Formula, System, Theory, Remark, Result
a-InGaZnO (In:Ga:Zn = 1:3:2), "O atom (bonded to 1 In, 1 Ga and 1 Zn; to 2 In and 1 Zn without the defect; 2.48 Å from the defect) at interstitial H (charge -1; as H on metal; nearest metals Zn at 1.7 Å, In at 1.8 Å, Ga at 2.8 Å, In at 3.2 Å and Zn at 3.2 Å)", HSE06 on r2SCAN geometries, "such values missed their lab check; a learned potential made the glass; the structure isn't a minimum in HSE06; usually not the lowest form at this charge; the sign means little, as η is near 1", quadrupole coupling C_Q of ¹⁷O -5.47 MHz
am-InGaZnO4, "Ga atom (bonded to 5 O; 3.53 Å from the defect) at interstitial H (charge -1; as H on metal; nearest metals Zn at 1.6 Å, In at 2.1 Å, Zn at 2.8 Å, In at 3.0 Å and Ga at 3.3 Å)", LAK on r2SCAN geometries, such values missed their lab check; a learned potential made the glass; usually not the lowest form at this charge, quadrupole coupling C_Q of ⁷¹Ga 11.7 MHz
amorphous Ta2O5 with 4.7 OH/nm², "reaction [C4H9O3P]H* + HfCl4 → [C4H9O3P]HfCl3* + HCl at a full inhibitor layer of butylphosphonic acid (bound by BuPO3H2 + OH* → PC4H10O3* + H2O; 4.7 per nm²), less one molecule per cell,, surface cell area 1.27 nm², p = 10 Pa", transition-state theory on r2SCAN+rVV10, "not checked against measurements; a chelated product may be lower; from a constrained structure, not a true saddle; one patch of a glass that a learned potential made; the products lie above the transition state; the reference layer relaxed to a lower form; the slab has a lower form; with estimated vibrations", "log10 of the net rate per site in s⁻¹, ignoring competing reactions (150 °C) 0.3; log10 of the net rate per site in s⁻¹, ignoring competing reactions (250 °C) 3.2; log10 of the net rate per site in s⁻¹, ignoring competing reactions (350 °C) 4.0"
dissociative ionization of gaseous ZrF2(OH)2 by electron impact to give ZrF2(OH) + OH⁺ + 2 e⁻, -, r2SCAN-D4//ωB97X-D3(BJ), not checked against measurements, thermochemical threshold energy at 0 K 18.35 eV